{"formula": "Y5CuGa4(110) surface", "sg": "P4/mmm", "case": "film 7.4 angstroms in thickness", "xc": "HISS", "work function [eV]": 3.61}
{"formula": "NiAl2", "sg": "I4/mmm", "case": "(100) surface, 4.0 Å film", "xc": "r2SCAN", "work function [eV]": 4.42}
{"formula": "Zr4NiCu", "sg": "I422", "case": "(100) surface, 6.5 Å film", "xc": "HSE06", "work function [eV]": 3.15}
{"formula": "Pd2Ag2Al(110) surface", "sg": "I4/mmm", "case": "film 4.1 angstroms in thickness", "xc": "r2SCAN", "work function [eV]": 4.55}
{"formula": "SrMg2Rh(001) surface", "sg": "Cmcm", "case": "film 16.0 angstroms in thickness", "xc": "r2SCAN+SOC", "work function [eV]": 3.32}
{"formula": "FeB4", "sg": "P63/mmc", "case": "(10-10) surface, 9.9 Å film", "xc": "PBEsol", "work function [eV]": 5.22}
{"formula": "ErCu2Si2", "sg": "I4/mmm", "case": "(100) surface, 5.9 Å film", "xc": "PBEsol", "work function [eV]": 4.18}
{"formula": "CuGaGe(110) surface", "sg": "F-43m", "case": "film 10.2 angstroms in thickness", "xc": "r2SCAN", "work function [eV]": 4.60}
{"formula": "Mg2LaZn2", "case": "(100)-cut slab, ~9 Å thick, indexed on the ordered crystal's axes, outermost La replaced by Sc", "xc": "HISS", "work function [eV]": 3.55}
{"formula": "Ta3WMo2(100) surface", "sg": "Cmmm", "case": "film 4.6 angstroms in thickness", "xc": "HSE06", "work function [eV]": 4.78}
{"formula": "Fe2Ge(10-10) surface", "sg": "P-62m", "case": "film 22.8 angstroms in thickness", "xc": "PBEsol", "work function [eV]": 4.76}
{"formula": "Ti3Nb2Ru5(101) surface", "sg": "P4/mmm", "case": "film 6.0 angstroms in thickness", "xc": "HISS", "work function [eV]": 3.88}
{"formula": "NbRhAl2(110) surface", "sg": "P4/mmm", "case": "film 10.4 angstroms in thickness", "xc": "OFR2", "work function [eV]": 4.38}
{"formula": "Zr2NbAu", "sg": "P4/mmm", "case": "(110) surface, 4.8 Å film", "xc": "PBEsol", "work function [eV]": 4.04}
{"formula": "ZrTe3", "sg": "P21/m", "case": "sheet, 3 layers", "xc": "r2SCAN+D3(BJ)", "remark": "doubtful", "work function [eV]": 4.92}
{"formula": "NbMoSe4", "case": "neutral Mo vacancy in a sheet, 36-atom cell", "xc": "PBEsol", "work function [eV]": 5.43}
{"formula": "AgSeO3", "sg": "P2_1/m", "case": "isolated sheet, 2-layer", "xc": "HSE03", "work function [eV]": 6.12}
{"formula": "PdNiSn4(010) surface", "sg": "P2_1/c", "case": "film 10.4 angstroms in thickness", "xc": "BEEF-vdW", "work function [eV]": 4.40}
{"formula": "Ba3Mg2", "sg": "P4/mmm", "case": "(101) surface, 8.4 Å film", "xc": "MS-PBEl", "work function [eV]": 2.49}
{"formula": "MgNb2Ir3", "sg": "P4/mmm", "case": "(110) surface, 8.2 Å film", "xc": "r2SCAN+SOC", "work function [eV]": 4.47}
{"formula": "LaScAl2(110) surface", "sg": "P4/mmm", "case": "film 10.0 angstroms in thickness", "xc": "PBEsol", "work function [eV]": 3.03}
{"formula": "Ag3Cu7(101) surface", "sg": "P4/mmm", "case": "film 11.2 angstroms in thickness", "xc": "PBEsol", "work function [eV]": 4.43}
{"formula": "Ba2Cu3BiO6", "sg": "P4/mmm", "case": "(101) surface, 7.3 Å film", "xc": "HSE06", "work function [eV]": 3.54}
{"formula": "Ru2Si(001) surface", "sg": "C2/m", "case": "film 10.8 angstroms in thickness", "xc": "HSE12s", "work function [eV]": 4.37}